formula & symmetry & method & remark & electron band mass [m_e] \\
\hline
MgTiF6 & Fm-3m, No. 225 & LDA & doubtful & 5.03 \\
Be2Si2P3Bi & C2, No. 5 & TASK & - & 0.24 \\
ScSiTe3 & P-31m, No. 162 & HSE06+D3(BJ) & - & 0.43 \\
ordered KAgSe0.5Te0.5 & P-6m2, No. 187 & HISS & - & 0.17 \\